Simulation summary

Q: What does LDA give for TiC on GaN with a 14-plane AlN interlayer (strain −2%, indium in plane no. 3 of the channel) (remark: planes in order from the GaN)?
A: The sheet density is 21.2 10¹²/cm², the mean barrier height ⟨Φ_B⟩ is 2.45 eV, the minimum nitride-plane buckling Δz_min is 0.58 angstrom, the depth of the 2DEG is 5.59 angstrom and the subband spacing is 1.17 eV.